| Formula | Symmetry | Case | Functional | Mean outward NN displacement Δr around the defect [Å] | Largest displacement magnitude among host-lattice atoms [Å] |
|---|---|---|---|---|---|
| Ta<sub>2</sub>SrO<sub>6</sub> | P4/mmm, No. 123 | neutral missing Ta atom, 36-atom cell | r2SCAN | -0.285 | 1.516 |